Relaxed structures from a DFT study of GaMe3 adsorbed on Ge(110), with one H on each top Ge atom

They can include metastable forms and reference structures, such as a clean host or a free molecule. Learned potentials proposed many of the starting structures, and made any amorphous part.

A slab (C3GaGe60H33), relaxed in r2SCAN+rVV10 with the first 24 atoms held:
97
Lattice="11.9997 0 0 0 11.3135 0 0 0 31" pbc="T T F"
H 2 0.518 5
H 6 0.518 5
H 10 0.518 5
H 0 3.724 5
H 4 3.724 5
H 8 3.724 5
H 2 6.175 5
H 6 6.175 5
H 10 6.175 5
H 0 9.381 5
H 4 9.381 5
H 8 9.381 5
Ge 2 1.414 6.253
Ge 6 1.414 6.253
Ge 10 1.414 6.253
Ge 0 2.828 6.253
Ge 4 2.828 6.253
Ge 8 2.828 6.253
Ge 2 7.071 6.253
Ge 6 7.071 6.253
Ge 10 7.071 6.253
Ge 0 8.485 6.253
Ge 4 8.485 6.253
Ge 8 8.485 6.253
Ge 2.001 0 8.235
Ge 6 0 8.234
Ge 10 -0.001 8.232
Ge 0 4.243 8.231
Ge 4 4.242 8.233
Ge 8 4.242 8.234
Ge 2.001 5.655 8.233
Ge 6 5.655 8.231
Ge 9.999 5.656 8.234
Ge 0 9.901 8.231
Ge 4 9.9 8.234
Ge 8 9.901 8.232
Ge 2.002 1.411 10.23
Ge 5.999 1.411 10.229
Ge 10.001 1.412 10.225
Ge 0.001 2.827 10.219
Ge 4 2.828 10.226
Ge 8 2.827 10.227
Ge 2 7.072 10.224
Ge 5.999 7.072 10.22
Ge 9.999 7.072 10.225
Ge 0 8.487 10.222
Ge 4 8.488 10.229
Ge 7.999 8.487 10.224
Ge 2.001 0.004 12.233
Ge 4.003 4.243 12.219
Ge 8 4.243 12.219
Ge 11.996 4.24 12.209
Ge 1.998 5.65 12.214
Ge 6.002 5.659 12.211
Ge 10 5.658 12.219
Ge 0.003 9.898 12.215
Ge 3.998 9.894 12.231
Ge 8.001 9.899 12.218
Ge 5.998 11.311 12.225
Ge 10.001 11.311 12.217
Ge 1.994 1.444 14.205
Ge 5.997 1.432 14.195
Ge 9.997 1.427 14.187
Ge 4.001 2.821 14.196
Ge 7.999 2.813 14.192
Ge 11.988 2.82 14.182
Ge 1.997 7.098 14.18
Ge 6.015 7.076 14.189
Ge 10.001 7.083 14.196
Ge 4.014 8.46 14.21
Ge 8.004 8.472 14.19
Ge 11.991 8.479 14.196
H 5.997 0.536 15.449
H 10.002 0.534 15.442
H 4.013 3.731 15.44
H 8.003 3.709 15.445
H 11.962 3.741 15.412
H 1.988 6.146 15.423
H 6.042 6.162 15.424
H 10.003 6.187 15.449
H 7.999 9.366 15.444
H 11.992 9.4 15.426
H 1.992 0.549 15.46
H 4.002 9.364 15.457
H 1.985 3.636 17.058
H 4.344 7.436 17.228
H 4.641 5.687 17.304
H 11.895 7.444 17.343
H 1.236 8.592 17.529
Ga 2.118 6.156 17.622
H 0.428 4.186 17.704
C 4.051 6.505 17.718
C 1.51 4.292 17.79
C 0.84 7.63 17.858
H 1.807 3.932 18.78
H 4.322 6.601 18.775
H 0.61 7.717 18.925

A slab (C3GaGe60H33), relaxed in r2SCAN+rVV10 with the first 24 atoms held:
97
Lattice="11.9997 0 0 0 11.3135 0 0 0 31" pbc="T T F"
H 2 0.518 5
H 6 0.518 5
H 10 0.518 5
H 0 3.724 5
H 4 3.724 5
H 8 3.724 5
H 2 6.175 5
H 6 6.175 5
H 10 6.175 5
H 0 9.381 5
H 4 9.381 5
H 8 9.381 5
Ge 2 1.414 6.253
Ge 6 1.414 6.253
Ge 10 1.414 6.253
Ge 0 2.828 6.253
Ge 4 2.828 6.253
Ge 8 2.828 6.253
Ge 2 7.071 6.253
Ge 6 7.071 6.253
Ge 10 7.071 6.253
Ge 0 8.485 6.253
Ge 4 8.485 6.253
Ge 8 8.485 6.253
Ge 10 -0.001 8.234
Ge 0 4.244 8.232
Ge 4 4.244 8.234
Ge 7.999 4.245 8.23
Ge 2 5.657 8.234
Ge 5.999 5.657 8.234
Ge 10 5.656 8.232
Ge 0 9.899 8.234
Ge 4 9.899 8.233
Ge 8 9.9 8.231
Ge 2 11.312 8.231
Ge 5.999 11.312 8.233
Ge 2.001 1.415 10.22
Ge 5.999 1.416 10.225
Ge 10.001 1.416 10.225
Ge 0.001 2.831 10.224
Ge 4 2.831 10.229
Ge 7.999 2.83 10.221
Ge 2.001 7.068 10.229
Ge 5.998 7.067 10.23
Ge 9.999 7.069 10.224
Ge 0 8.484 10.227
Ge 4 8.486 10.226
Ge 7.998 8.484 10.219
Ge 1.998 0.003 12.21
Ge 9.999 0.002 12.219
Ge -0.001 4.243 12.218
Ge 4.002 4.238 12.23
Ge 7.997 4.242 12.213
Ge 2.001 5.655 12.225
Ge 5.999 5.661 12.232
Ge 9.999 5.655 12.217
Ge -0.001 9.9 12.219
Ge 3.996 9.9 12.219
Ge 8.004 9.897 12.21
Ge 6.001 11.308 12.216
Ge 1.985 1.419 14.188
Ge 6.003 1.445 14.181
Ge 9.998 1.427 14.196
Ge 3.984 2.805 14.209
Ge 8.01 2.824 14.194
Ge 11.995 2.815 14.19
Ge 2.002 7.089 14.195
Ge 6.005 7.1 14.205
Ge 10.002 7.084 14.187
Ge 0.001 8.47 14.191
Ge 3.999 8.478 14.196
Ge 8.011 8.476 14.183
H 1.957 0.505 15.423
H 6.012 0.497 15.426
H 9.994 0.532 15.449
H 0 3.71 15.444
H 8.012 3.747 15.423
H 2.002 6.194 15.449
H 9.998 6.19 15.442
H 3.987 9.388 15.44
H 8.036 9.396 15.413
H 11.996 9.366 15.445
H 3.995 3.709 15.456
H 6.007 6.205 15.459
H 6.018 9.328 17.075
H 3.62 1.788 17.236
H 3.342 0.037 17.309
H 8.085 1.842 17.414
H 6.716 2.973 17.451
Ga 5.861 0.535 17.624
C 3.925 0.86 17.723
H 7.577 9.9 17.698
C 6.496 9.994 17.797
C 7.106 2.038 17.857
H 3.656 0.951 18.781
H 6.216 9.637 18.793
H 7.262 2.191 18.93

A slab (C3GaGe60H33), relaxed in r2SCAN+rVV10 with the first 24 atoms held:
97
Lattice="11.9997 0 0 0 11.3135 0 0 0 31" pbc="T T F"
H 2 0.518 5
H 6 0.518 5
H 10 0.518 5
H 0 3.724 5
H 4 3.724 5
H 8 3.724 5
H 2 6.175 5
H 6 6.175 5
H 10 6.175 5
H 0 9.381 5
H 4 9.381 5
H 8 9.381 5
Ge 2 1.414 6.253
Ge 6 1.414 6.253
Ge 10 1.414 6.253
Ge 0 2.828 6.253
Ge 4 2.828 6.253
Ge 8 2.828 6.253
Ge 2 7.071 6.253
Ge 6 7.071 6.253
Ge 10 7.071 6.253
Ge 0 8.485 6.253
Ge 4 8.485 6.253
Ge 8 8.485 6.253
Ge 2 0 8.233
Ge 5.999 0 8.234
Ge 0.001 4.242 8.234
Ge 4 4.242 8.234
Ge 8 4.243 8.232
Ge 2 5.655 8.234
Ge 6 5.655 8.232
Ge 10 5.654 8.23
Ge 0.001 9.901 8.233
Ge 4 9.9 8.231
Ge 7.999 9.9 8.234
Ge 10 11.312 8.231
Ge 2 1.413 10.227
Ge 6 1.414 10.226
Ge 10.002 1.415 10.219
Ge 0.002 2.831 10.23
Ge 3.999 2.831 10.229
Ge 8.001 2.829 10.224
Ge 2 7.067 10.229
Ge 5.999 7.068 10.224
Ge 10 7.069 10.22
Ge 0 8.483 10.225
Ge 3.999 8.484 10.22
Ge 7.999 8.483 10.225
Ge 6 -0.001 12.219
Ge 9.996 0.002 12.21
Ge 0.001 4.238 12.231
Ge 3.998 4.244 12.225
Ge 8 4.244 12.216
Ge 1.998 5.661 12.23
Ge 6 5.656 12.218
Ge 10.002 5.657 12.211
Ge 4.002 9.896 12.21
Ge 8 9.897 12.219
Ge 11.998 9.904 12.216
Ge 2.003 11.312 12.22
Ge 2 1.421 14.197
Ge 5.999 1.429 14.191
Ge 9.988 1.423 14.182
Ge 3.997 2.81 14.196
Ge 7.997 2.815 14.187
Ge 11.994 2.8 14.204
Ge 2.016 7.094 14.21
Ge 6.004 7.083 14.19
Ge 9.99 7.073 14.193
Ge 4.016 8.48 14.188
Ge 8.001 8.471 14.196
Ge 11.996 8.453 14.181
H 2.009 0.513 15.442
H 6.004 0.532 15.445
H 9.964 0.505 15.413
H 3.997 3.705 15.449
H 8.001 3.709 15.441
H 9.988 6.149 15.421
H 5.999 6.189 15.444
H 4.044 9.394 15.422
H 11.985 9.399 15.428
H 11.992 3.695 15.458
H 2.005 6.191 15.457
H 8.007 9.365 15.45
H 11.938 0.551 17.102
H 2.404 8.131 17.239
H 2.642 9.889 17.29
H 9.943 7.986 17.4
H 11.332 6.882 17.458
Ga 0.137 9.34 17.621
C 2.08 9.057 17.716
H 10.379 11.249 17.684
C 11.46 11.178 17.804
C 10.921 7.813 17.853
H 11.71 0.214 18.811
H 2.355 8.986 18.774
H 10.757 7.667 18.926

A slab (C3GaGe60H33), relaxed in r2SCAN+rVV10 with the first 24 atoms held:
97
Lattice="11.9997 0 0 0 11.3135 0 0 0 31" pbc="T T F"
H 2 0.518 5
H 6 0.518 5
H 10 0.518 5
H 0 3.724 5
H 4 3.724 5
H 8 3.724 5
H 2 6.175 5
H 6 6.175 5
H 10 6.175 5
H 0 9.381 5
H 4 9.381 5
H 8 9.381 5
Ge 2 1.414 6.253
Ge 6 1.414 6.253
Ge 10 1.414 6.253
Ge 0 2.828 6.253
Ge 4 2.828 6.253
Ge 8 2.828 6.253
Ge 2 7.071 6.253
Ge 6 7.071 6.253
Ge 10 7.071 6.253
Ge 0 8.485 6.253
Ge 4 8.485 6.253
Ge 8 8.485 6.253
Ge 6 0 8.234
Ge 10 0 8.233
Ge -0.001 4.243 8.234
Ge 4 4.243 8.232
Ge 8 4.242 8.234
Ge 2 5.655 8.231
Ge 6 5.655 8.232
Ge 10 5.655 8.234
Ge -0.001 9.901 8.233
Ge 4 9.9 8.234
Ge 8 9.9 8.231
Ge 2 11.312 8.231
Ge 1.998 1.415 10.219
Ge 6 1.415 10.226
Ge 10 1.414 10.226
Ge 3.999 2.83 10.224
Ge 8.001 2.831 10.229
Ge 11.998 2.832 10.23
Ge 2 7.069 10.221
Ge 6.001 7.069 10.224
Ge 10 7.068 10.229
Ge 0 8.483 10.224
Ge 4.001 8.484 10.225
Ge 8.001 8.484 10.22
Ge 2.004 0.002 12.209
Ge 6 -0.001 12.219
Ge -0.001 4.238 12.233
Ge 4 4.245 12.217
Ge 8.002 4.244 12.225
Ge 1.997 5.658 12.214
Ge 5.999 5.656 12.218
Ge 10.002 5.661 12.23
Ge 0.002 9.905 12.215
Ge 4 9.898 12.218
Ge 7.998 9.897 12.21
Ge 9.997 11.312 12.219
Ge 2.012 1.423 14.182
Ge 6.001 1.429 14.191
Ge 9.999 1.421 14.196
Ge 0.006 2.799 14.205
Ge 4.003 2.815 14.187
Ge 8.002 2.81 14.195
Ge 2.01 7.076 14.195
Ge 5.996 7.084 14.19
Ge 9.985 7.095 14.21
Ge 0.003 8.456 14.18
Ge 3.999 8.473 14.196
Ge 7.984 8.48 14.188
H 2.038 0.502 15.412
H 5.997 0.533 15.444
H 9.988 0.511 15.44
H 3.998 3.709 15.441
H 8.003 3.705 15.449
H 2.01 6.154 15.424
H 6 6.19 15.444
H 0.013 9.405 15.425
H 3.995 9.368 15.449
H 7.957 9.394 15.423
H 0.008 3.693 15.459
H 9.996 6.193 15.457
H 0.033 0.586 17.069
H 9.622 8.13 17.239
H 9.351 9.884 17.296
H 2.081 8.063 17.389
H 0.713 6.935 17.478
Ga 11.867 9.38 17.621
H 1.588 0.01 17.698
C 9.929 9.061 17.719
C 0.506 11.233 17.793
C 1.112 7.877 17.857
H 0.224 0.279 18.788
H 9.657 8.982 18.777
H 1.293 7.747 18.929
